| Formula | Case | Method | Remark | Lower limit of log10 of the uptake rate on W(110) over that on Si3N4 (250 °C) | Lower limit of log10 of the uptake rate on W(110) over that on Si3N4 (350 °C) | Upper limit of log10 of the uptake rate on W(110) over that on Si3N4 (250 °C) | Upper limit of log10 of the uptake rate on W(110) over that on Si3N4 (350 °C) |
|---|---|---|---|---|---|---|---|
| bare W(110) vs. amorphous Si3N4 (4.3 nm⁻² NH2, 4.3 nm⁻² NH) | initial uptake of (tert-butylimido)tris(dimethylamido)tantalum after the inhibitor aniline (100 Pa; a layer with a one-molecule gap in each cell wherever it stays), precursor partial pressure 10 Pa | transition-state theory on rev-vdW-DF2//r2SCAN+rVV10 (no better than guessing on published processes) | this method missed its lab check on sticking probabilities; first steps on ideal surfaces, not a film's selectivity; one patch of a glass that a learned potential made; the limits are for a further step that takes 1 s or no time; the slab has a lower form; this approach missed its lab check on selectivity; uptake on W(110) may be too high | -0.4 | -2.7 | 4.3 | 4.9 |